Simulation summary

Crystal, System, Functional, Remark, "E_seg at the most stable segregation site, relative to a substitutional site in bulk NiSi (negative if bound) [eV]"
"NiSi (MnP-type), (101) twin boundary, As on Si site", area per solute atom of 1.01 nm², GGA-PBEsol, not checked against measurements, -0.24